Calculated properties

[HSE06] β-Si3N4 (P63/m), B on Si's site next to Mg on Si's site, charge 0, spin 1/2, about C1 symmetry, nucleus: Si with 4 N at 1.63 to 2.03 Å, 2.74 Å from the atom with the most spin (remark: the isotropic part lacks core polarization): weakest principal silicon-29 hyperfine coupling = -14.1 MHz, ²⁹Si hyperfine parameter A_2 (principal values ordered by magnitude) = -14.9 MHz, largest-magnitude principal value of the ²⁹Si hyperfine tensor = -28.4 MHz
[HSE06] 4H-SiC (P63mc), Mg on Si's site next to interstitial C, 4H polytype, charge +1, spin 1/2, on the quasi-cubic site of Si, about Cs symmetry, nucleus: Si with 4 C at 1.88 to 1.91 Å, 2.39 Å from the atom with the most spin (remark: the isotropic part lacks core polarization): weakest principal silicon-29 hyperfine coupling = -54.1 MHz, ²⁹Si hyperfine parameter A_2 (principal values ordered by magnitude) = -56.4 MHz, largest-magnitude principal value of the ²⁹Si hyperfine tensor = -67.8 MHz
[HSE06] Si, Te-vacancy pair (Te_Si–V_Si), charge 0, spin 1, about C3v symmetry, nucleus: Si with 3 Si at 2.35 to 2.37 Å, with the most spin, mean of 3 alike (remark: the ground state is unsure; the isotropic part lacks core polarization): weakest principal silicon-29 hyperfine coupling = -184 MHz, ²⁹Si hyperfine parameter A_2 (principal values ordered by magnitude) = -185 MHz, largest-magnitude principal value of the ²⁹Si hyperfine tensor = -240 MHz